Computed values

compound  space group  case  functional  result  measured
CsCl-type ruthenium monosilicide  -  (001)-plane biaxial strain: +2%  PBEsol  crystal density 8.410 g/cc; mean distance to the closest neighbouring atom 2.550 Å; shortest center-to-vertex distance in the Si coordination polyhedron 2.550 Å; longest Si–X distance (X = first-shell neighbor) 2.550 Å; (001) out-of-plane strain -1.025 %  unstrained RuSi (β, B2, Pm-3m): density 8.5 g/cm³
Mg3Sb2  P-3m1  -  GW (G₀W₀@PBE)  theoretical minimum direct energy gap 1.672 eV  -
Zr2CSn MAX phase  -  (0001)-plane biaxial strain: +1.5%  r2SCAN  (0001) out-of-plane strain -0.964 %  -
In4AlP5  R3m  -  PBEsol  atomic volume 24.3 Å³ per atom  -